First-principles data

compound & space group & functional & remark & heat of formation [eV/atom] & measured \\
\hline
Ti2CSi & R-3m & DFT (PBEsol) & - & -0.80 & - \\
η2-AlCu & C2/m, no. 12 & DFT (PBEsol) & - & -0.23 & formation enthalpy -9.8 kcal/mol (298 K) \\
SnWS$_3$Se & P3m1, no. 156 & PBE+D3(BJ) & - & -0.43 & - \\
Ge$_2$Sb$_2$S$_5$ & Cm, no. 8 & DFT (PBE) & - & -0.22 & - \\
ordered Mg$_{0.125}$Hg$_{0.875}$O & P3m1, no. 156 & SevenNet-0 (machine-learned potential) & - & -0.51 & - \\
CoIr$_2$NiSi$_4$ & Pm, no. 6 & DFT (PBE) & - & -0.58 & - \\
CaPbNb$_2$O$_6$ & Amm2, no. 38 & SCAN & doubtful: it includes the strain energy of another functional's geometry & -2.54 & - \\
IrNi$_3$Si$_4$ & Cc, no. 9 & WC & doubtful: it includes the strain energy of another functional's geometry & -0.61 & - \\
MnPSe$_3$ & C2/m, no. 12 & rev-vdW-DF2 & - & -0.20 & - \\
AgCu$_5$Al$_6$ & Pmmm, no. 47 & r2SCAN meta-GGA & - & -0.13 & - \\
Lu$_4$InNbO$_{10}$ & Cc, no. 9 & SevenNet-0+D3(BJ) (machine-learned potential) & - & -3.10 & - \\
Pd2RuNiGe2 & P-6m2 & SevenNet-l3i5 (machine-learned potential) & - & -0.25 & - \\